First-principles data

compound & symmetry & case & theory & remark & average distance between the defect C atom and 2 neighboring O atoms [Å] \\
\hline
HZO (HfZrO$_4$) & Pc & oxygen-site carbon neighboring hafnium-site lanthanum, polar orthorhombic phase, alternating Hf and Zr (001) planes, +1 charge state, 4-fold coordinated O site, C1 symmetry & HSE06 at r2SCAN's lattice & - & 1.474 \\
monoclinic ZrO2 & P21/c & C on O's site next to Hf on Zr's site, charge +4, at a 3-fold site of O, C1 symmetry & RPBE at r2SCAN's lattice & the structure may be metastable in r2SCAN & 1.322 \\